Computed values

compound & space group & functional & remark & bulk modulus B [GPa] \\
\hline
MnPd4Zn & P21/m & MACE-MPA-0 (machine-learned potential) & not the ground state & 137 \\
Pb2AlTaO6 & Fm-3m & PBEsol & - & 188 \\
Co5AgPd & P21/m & EAM (force field) & - & 168 \\
GeSi3 & C2/m & PET-MAD-S 1.6 (machine-learned potential) & - & 83 \\
Sc2AlN3 & C2/m & MACE-MPA-0 (machine-learned potential) & - & 214 \\
SiGe3O8 & C2 & MACE-MPA-0 (machine-learned potential) & - & 18 \\
CoCu2 & C2/m & MACE-MPA-0 (machine-learned potential) & - & 149 \\
Ga4AlPAs4 & I-4m2 & MACE-MPA-0 (machine-learned potential) & - & 72 \\